Simulation summary

r²SCAN+rVV10 gives GeIBr [P3m1] an exfoliation energy of 13.5 meV Å⁻², an E_exfol/atom of 66 meV per atom and a ΔV_vac across the monolayer of 0.45 eV. r²SCAN+rVV10 gives NbTeSeI2 [C2/m] an exfoliation energy of 15.6 meV Å⁻², an E_exfol/atom of 69 meV per atom and a monolayer ionization energy of 5.13 eV. r²SCAN+rVV10 gives CaLaNi2 [R3m] an exfoliation energy of 64.7 meV Å⁻², an E_exfol/atom of 226 meV per atom, a single-layer electronic density of states at the Fermi energy of 0.88 per eV per atom, a ΔV_vac across the monolayer of 0.03 eV and a net magnetic moment of the monolayer of 0.89 μB per formula unit. r²SCAN+rVV10 predicts that Ag2Cu2Cl5 [P21/m] has an exfoliation energy of 19.3 meV Å⁻², an E_exfol/atom of 49 meV per atom, a monolayer ionization energy of 6.44 eV and an electron affinity EEA of the free-standing monolayer of 6.05 eV. r²SCAN+U+rVV10 predicts that InV(BF4)F2 [P1] has an exfoliation energy of 8.7 meV Å⁻², an E_exfol/atom of 23 meV per atom, a ΔV_vac across the monolayer of 0.25 eV, a net magnetic moment of the monolayer of 3 μB per formula unit and a layer thickness d (between outermost atomic centres) of 4.16 Å. r²SCAN+U+rVV10 predicts that Mn3VCl8 [R-3m] has an exfoliation energy of 12.7 meV Å⁻², an E_exfol/atom of 49 meV per atom, a monolayer ionization energy of 6.28 eV and an electron affinity EEA of the free-standing monolayer of 3.20 eV. r²SCAN+rVV10 gives SnF4 [I4/mmm] an exfoliation energy of 33.6 meV Å⁻², an E_exfol/atom of 111 meV per atom and a monolayer ionization energy of 11.20 eV. r²SCAN+rVV10 gives Mn3PtTe8 [R-3m] an exfoliation energy of 23.0 meV Å⁻², an E_exfol/atom of 100 meV per atom, an exfoliation energy E_exf referenced to a more stable stacking sequence of 25.1 meV Å⁻², a single-layer electronic density of states at the Fermi energy of 0.38 per eV per atom and a monolayer work function of 4.83 eV. r²SCAN+rVV10 predicts that CaV2O2F8 [C2/m] has an exfoliation energy of 11.9 meV Å⁻², an E_exfol/atom of 24 meV per atom, a monolayer ionization energy of 10.18 eV, an electron affinity EEA of the free-standing monolayer of 6.37 eV and a layer thickness d (between outermost atomic centres) of 6.24 Å. r²SCAN+rVV10 predicts that Ac2SnI2 [R-3m] has an exfoliation energy of 10.9 meV Å⁻², an E_exfol/atom of 44 meV per atom and a monolayer ionization energy of 4.59 eV. r²SCAN+rVV10 gives CrTi3S8 [R-3m] an exfoliation energy of 18.6 meV Å⁻², an E_exfol/atom of 61 meV per atom, an exfoliation energy E_exf referenced to a more stable stacking sequence of 21.5 meV Å⁻², a single-layer electronic density of states at the Fermi energy of 0.21 per eV per atom and a monolayer work function of 6.50 eV. r²SCAN+rVV10 gives CoPtS4 [P2/m] an exfoliation energy of 46.9 meV Å⁻², an E_exfol/atom of 161 meV per atom, a single-layer electronic density of states at the Fermi energy of 0.78 per eV per atom and a monolayer work function of 6.34 eV. r²SCAN+rVV10 gives YbHAt [P4/nmm] an exfoliation energy of 17.6 meV Å⁻², an E_exfol/atom of 47 meV per atom and a monolayer ionization energy of 3.40 eV. r²SCAN+rVV10 predicts that GeSe [R-3m] has an exfoliation energy of 28.1 meV Å⁻², an E_exfol/atom of 172 meV per atom, an exfoliation energy E_exf referenced to a more stable stacking sequence of 28.2 meV Å⁻² and a ΔV_vac across the monolayer of 0.30 eV. r²SCAN+U+rVV10 predicts that CaCo2Mn4O12 [P1] has an exfoliation energy of 23.6 meV Å⁻², an E_exfol/atom of 26 meV per atom, a monolayer ionization energy of 8.74 eV and an electron affinity EEA of the free-standing monolayer of 6.29 eV. r²SCAN+rVV10 gives C7H4O3Pb [P21/c] an exfoliation energy of 14.1 meV Å⁻², an E_exfol/atom of 17 meV per atom and a monolayer ionization energy of 5.22 eV. r²SCAN+rVV10 predicts that Ge2P2S6 [Pc] has an exfoliation energy of 20.3 meV Å⁻², an E_exfol/atom of 62 meV per atom, a monolayer ionization energy of 6.25 eV and an electron affinity EEA of the free-standing monolayer of 3.45 eV. r²SCAN+rVV10 gives PtSe [R-3m] an exfoliation energy of 40.7 meV Å⁻², an E_exfol/atom of 124 meV per atom, a single-layer electronic density of states at the Fermi energy of 0.58 per eV per atom, a monolayer work function of 5.18 eV and a layer thickness d (between outermost atomic centres) of 3.87 Å. r²SCAN+rVV10 gives AlBS3 [Cmc21] an exfoliation energy of 17.7 meV Å⁻², an E_exfol/atom of 32 meV per atom, a monolayer ionization energy of 6.71 eV, an electron affinity EEA of the free-standing monolayer of 4.11 eV and a layer thickness d (between outermost atomic centres) of 6.49 Å. r²SCAN+rVV10 gives BiSb2As [R3m] an exfoliation energy of 25.6 meV Å⁻², an E_exfol/atom of 95 meV per atom, an exfoliation energy E_exf referenced to a more stable stacking sequence of 28.0 meV Å⁻² and a ΔV_vac across the monolayer of 0.58 eV. r²SCAN+rVV10 gives VTeS [R-3m] an exfoliation energy of 21.4 meV Å⁻², an E_exfol/atom of 74 meV per atom, a single-layer electronic density of states at the Fermi energy of 0.29 per eV per atom, a band overlap energy of an isolated layer of 0.68 eV and a ΔV_vac across the monolayer of 0.84 eV. r²SCAN+U+rVV10 predicts that MnP5O15 [P21/m] has an exfoliation energy of 17.7 meV Å⁻², an E_exfol/atom of 28 meV per atom, a monolayer ionization energy of 9.70 eV and an electron affinity EEA of the free-standing monolayer of 8.48 eV. r²SCAN+rVV10 gives GeS2 [P42/nmc] an exfoliation energy of 17.6 meV Å⁻², an E_exfol/atom of 71 meV per atom, a monolayer ionization energy of 5.91 eV and an electron affinity EEA of the free-standing monolayer of 4.02 eV. r²SCAN+rVV10 predicts that TiS2 [P63/mmc] has an exfoliation energy of 13.3 meV Å⁻², an E_exfol/atom of 45 meV per atom, an exfoliation energy E_exf referenced to a more stable stacking sequence of 19.5 meV Å⁻² and a monolayer ionization energy of 6.08 eV.